DFT results

Crystal & Symmetry & Case & Functional & Remark & Result \\
\hline
sinoite (Si$_2$N$_2$O) & - & O vacancy (VO), charge -1, spin 1/2, about C1 symmetry, nucleus: O with 2 Si at 1.63 Å, 3.64 Å from the atom with the most spin & HSE & - & isotropic ¹⁷O hyperfine coupling a -9.50 MHz; axial ¹⁷O hyperfine coupling b (A∥ = a + 2b) -3.59 MHz; quadrupole coupling eQVzz/h of ¹⁷O -4.83 MHz; field-gradient asymmetry η 0.16; net spin on the atom (in its Voronoi cell) 0.040 electrons; net s spin on the atom (in its PAW sphere) 0.001 electrons \\
low quartz (SiO$_2$) & - & Al-Cu pair ($\mathrm{Al_{Si}}$–$\mathrm{Cu_{i}}$), charge +1, spin 1/2, about C1 symmetry, nucleus: O with 1 Si at 1.64 Å, 1 Al at 1.81 Å and 1 Cu at 1.99 Å, 1.99 Å from the atom with the most spin & r2SCAN on HSE06 geometries & in a test radical the isotropic part was over 25% off the all-electron value & isotropic ¹⁷O hyperfine coupling a -49.9 MHz; axial ¹⁷O hyperfine coupling b (A∥ = a + 2b) -17.5 MHz \\
beta-Ga$_2$O$_3$ & C2/m, #12 & Si-O pair ($\mathrm{Si_{Ga}}$–$\mathrm{O_{i}}$), charge 0, spin 1/2, on the Ga site with 4 O at a mean 1.84 Å, about C1 symmetry, nucleus: O with 1 Si at 1.76 Å, 2 Ga at 1.92 to 2.02 Å and 1 O at 2.01 Å, 2.01 Å from the atom with the most spin & PBEsol on HSE06 geometries & this charge is never the stable one & isotropic ¹⁷O hyperfine coupling a -44.4 MHz; axial ¹⁷O hyperfine coupling b (A∥ = a + 2b) -45.2 MHz; net spin on the atom (in its Voronoi cell) 0.263 electrons \\
monoclinic HfO2 & P21/c & In on Hf's site next to a vacancy of O, charge 0, spin 1/2, on the O site with 3 Hf at a mean 2.08 Å, about C1 symmetry, nucleus: O with 2 Hf at 1.99 to 2.03 Å and 1 In at 2.21 Å, 2.21 Å from the atom with the most spin & r2SCAN on HSE06 geometries & this charge is never the stable one; in a test radical the isotropic part was over 25% off the all-electron value & isotropic ¹⁷O hyperfine coupling a -41.3 MHz; axial ¹⁷O hyperfine coupling b (A∥ = a + 2b) -12.4 MHz \\
rutile TiO2 & P42/mnm & Ga on Ti's site, charge +1, spin 1, about Cs symmetry, nucleus: O with 2 Ti at 1.89 to 1.99 Å and 1 Ga at 1.97 Å, 2.77 Å from the atom with the most spin, mean of 2 alike & r2SCAN on HSE06 geometries & in a test radical the isotropic part was over 25% off the all-electron value & isotropic ¹⁷O hyperfine coupling a -3.86 MHz; axial ¹⁷O hyperfine coupling b (A∥ = a + 2b) 1.87 MHz \\
InGaZnO$_4$ & P2/m, #10 & Hf-vacancy pair (HfIn–VGa), Ga and Zn ordered in rows, charge -1, spin 1/2, on the In site with 6 O at a mean 2.19 Å, about C1 symmetry, nucleus: O with 2 Zn at 1.96 Å and 1 Ga at 2.17 Å, with the most spin & PBEsol on HSE06 geometries & - & isotropic ¹⁷O hyperfine coupling a -21.4 MHz; axial ¹⁷O hyperfine coupling b (A∥ = a + 2b) -81.2 MHz; quadrupole coupling eQVzz/h of ¹⁷O -7.30 MHz; net spin on the atom (in its Voronoi cell) 0.564 electrons \\
wurtzite ZnO & - & Zn vacancy (VZn), charge -1, spin 1/2, about Cs symmetry, nucleus: O with 3 Zn at 2.00 to 2.01 Å, with the most spin & r2SCAN on HSE06 geometries & in a test radical the isotropic part was over 25% off the all-electron value & isotropic ¹⁷O hyperfine coupling a -63.9 MHz; axial ¹⁷O hyperfine coupling b (A∥ = a + 2b) -76.9 MHz \\
beta-Si$_3$N$_4$ & - & O-vacancy pair (ON–VN), charge +1, spin 1/2, on the N site with 3 Si at a mean 1.73 Å and the N site with 3 Si at a mean 1.74 Å, about Cs symmetry, nucleus: O with 2 Si at 1.68 Å, part of the defect, 2.38 Å from the atom with the most spin & PBEsol on HSE06 geometries & this charge is never the stable one & isotropic ¹⁷O hyperfine coupling a -35.3 MHz; axial ¹⁷O hyperfine coupling b (A∥ = a + 2b) -3.82 MHz; quadrupole coupling eQVzz/h of ¹⁷O 4.91 MHz; net spin on the atom (in its Voronoi cell) 0.037 electrons \\
HfZrO$_4$ & Pc, #7 & Fe atom occupying a Hf lattice site (FeHf), polar orthorhombic phase, Hf and Zr in alternate (001) planes, charge -1, spin 5/2, about C1 symmetry, nucleus: O with 2 Zr at 2.10 to 2.23 Å, 1 Fe at 2.17 Å and 1 Hf at 2.24 Å, 2.17 Å from the atom with the most spin & HSE & - & isotropic ¹⁷O hyperfine coupling a -8.52 MHz; axial ¹⁷O hyperfine coupling b (A∥ = a + 2b) -2.65 MHz; quadrupole coupling eQVzz/h of ¹⁷O -1.71 MHz; field-gradient asymmetry η 0.18; net spin on the atom (in its Voronoi cell) 0.080 electrons; net s spin on the atom (in its PAW sphere) 0.005 electrons \\
α-Al$_2$O$_3$ & R$\bar{3}$c, #167 & F-H pair ($\mathrm{F_{O}}$–$\mathrm{H_{i}}$), charge +1, spin 1/2, about C1 symmetry, nucleus: O with 4 Al at 1.86 to 1.99 Å and 1 H at 1.99 Å, 1.99 Å from the atom with the most spin & DD-PBE0 on HSE06 geometries & this charge is never the stable one & isotropic ¹⁷O hyperfine coupling a -53.9 MHz; axial ¹⁷O hyperfine coupling b (A∥ = a + 2b) -12.7 MHz; quadrupole coupling eQVzz/h of ¹⁷O 2.38 MHz; net spin on the atom (in its Voronoi cell) 0.069 electrons \\
monoclinic ZrO2 & P21/c & La on Zr's site, charge +2, spin 3/2, about C1 symmetry, nucleus: O with 1 O at 2.10 Å and 4 Zr at 2.22 to 2.45 Å, 7.07 Å from the atom with the most spin & DD-PBE0 on HSE06 geometries & a lower, rearranged state exists & isotropic ¹⁷O hyperfine coupling a -22.8 MHz; axial ¹⁷O hyperfine coupling b (A∥ = a + 2b) -24.3 MHz; quadrupole coupling eQVzz/h of ¹⁷O -7.22 MHz; net spin on the atom (in its Voronoi cell) 0.452 electrons \\
argutite (GeO$_2$) & - & N atom occupying an O lattice site (NO), charge 0, spin 1/2, about C2v symmetry, nucleus: O with 3 Ge at 1.86 to 1.91 Å, 2.89 Å from the atom with the most spin, mean of 2 alike & DD-PBE0 on HSE06 geometries & - & isotropic ¹⁷O hyperfine coupling a 2.62 MHz; axial ¹⁷O hyperfine coupling b (A∥ = a + 2b) 0.25 MHz; quadrupole coupling eQVzz/h of ¹⁷O 7.84 MHz; net spin on the atom (in its Voronoi cell) -0.004 electrons \\